| formula | symmetry | theory | computed energy band gap [eV] |
|---|---|---|---|
| Al5InPAs5 | Pm | HSEsol | 1.76 |